AlInCdTe₄ (I4̄) by WC (remark: doubtful: it includes the strain energy of another functional's geometry) -> formation enthalpy -0.35 eV per atom
SnIrTe₄ (C2/m), ε_[001] = +4.5%, uniaxial by PET-OMAD-S (machine-learned potential) (remark: without LO-TO splitting) -> top zone-centre optical mode 164 cm⁻¹
AuNaF₄ (I4/mcm) by SevenNet-l3i5 (machine-learned potential) -> formation enthalpy -1.75 eV per atom
CdCN₂ (R3̄m), -1.5% (112̄0) biaxial strain by HSE06 -> computed bandgap energy 3.63 eV
AlPtRh₂ (P4/mmm) by N12 -> formation enthalpy -0.55 eV per atom
ilmenite-type TiZnO₃ (R3̄) by HISS -> computed bandgap energy 5.53 eV; vs measured: band gap 3.06 eV
AlTa₂ (I4/mmm) by SOGGA -> atomic volume 17.0 Å3/atom
YSH (P6₃/mmc) by WC -> computed direct band gap 1.836 eV
CuLaMg₂ (F4̄3m) by LDA -> computed bandgap energy 0.00 eV
CoB₂ (P6₃/mmc), in the unit cell of RuB₂ by HSE06 -> lowest zone-center optical phonon frequency (negative if imaginary) 205.5 cm⁻¹
InScB2Sb4 (I-42m) by PBEsol -> formation enthalpy 0.22 eV per atom
GaAl2N3 (I4/mmm) by r2SCAN -> atomic volume 8.6 Å3/atom